Calculated properties

Ga substituting for Ge (next to 6 Ni and 3 Pd) in Ge1 Ni1 Pd1 (P31m) (1-in-9 replacement) was studied in DFT-HSE06, where its density of electronic states g(E) within roughly 0.4 eV on either side of the Fermi level equals 0.242 states/eV per atom.
Within DFT-r2SCAN, a Ga4 Sc1 Ta2(101) slab (I4/mmm) (12.6 Å thick) is found to have an electron work function of 4.56 eV.
Al1 Nb1 O6 Ti1 (Cc) was studied in DFT-HSE06, where its lattice parameter along the a axis equals 12.22 Å, its unit-cell edge length b equals 7.791 Å and its lattice constant c equals 5.344 Å.
Within DFT-HSE06, an Ag1 Al1 Cu2(110) slab (P4mm) (8.7 Å thick) is found to have a density of electronic states g(E) within roughly 0.2 eV on either side of the Fermi level of 0.290 states/eV per atom.
Within SOGGA11, Ge3 Si3 Sn1 (Cm) is found to have a calculated E_LUMO − E_HOMO of 0.000 eV.
Within DFT-HSE06, Cu substituting for Ta in orthorhombic LaTaO4 (1-in-4 replacement) is found to have a lattice parameter along the a axis of 3.908 Å, a unit-cell edge length b of 14.44 Å, a lattice constant c of 5.568 Å, an average nearest-neighbor distance at the 6-coordinate dopant site of 1.895 Å and a volume change per atom of -4.470 %.
Ca5Ge3O11 (P-1) was studied in DD-r²SCANH, where its calculated largest Eg near the Fermi energy equals 6.885 eV and its calculated E_LUMO − E_HOMO equals 6.885 eV.
MnGaSn (I4/mmm) was studied in DFT-PBEsol, where its average volume per atom equals 16.9 Å³ per atom.